At the PBE0-D3(BJ) on r2SCAN+rVV10 geometries level, the reaction Ge-Se + HF → Ge-F + H-Se of one molecule with one Ge-Se bond in GeSe in non-crystalline form (at one 2.4 Å bond picked as typical, with the attacked Ge bonded to 2 Se and 2 Ge, and the leaving Se to 2 Ge at an angle of 96° to the bond) (remark: not checked against measurements; a learned potential made the glass) shows a ΔE(free molecule + empty glass → pre-reaction complex) of -0.30 eV.